Task: estimate the LAK result for YScTaNbO8 (C2) (remark: doubtful: it includes the strain energy of another functional's geometry).
Answer: energy of mixing from Y2TaNbO8 and Sc2TaNbO8 in the C2 structure 13.78 meV/atom